compound, symmetry, system, theory, result
MgCu2In(110) surface, Fm-3m, slab thickness = 8.9 Å, PET-OMat-S (machine-learned potential), surface formation energy 0.8 J m-2
Cu3AgBi2O6, P21/c, -, GGA-PBEsol, "near-Fermi-level density of states (DOS, window half-width ≈ 0.4 eV) 0.426 states/eV per atom; GH 22.10 GPa; Young's modulus (Voigt–Reuss–Hill average) 62.30 GPa; Voigt-Reuss-Hill Poisson ratio ν_VRH 0.409; aggregate compressional wave velocity VP 4.171 km/s; aggregate shear-wave velocity VS 1.633 km/s"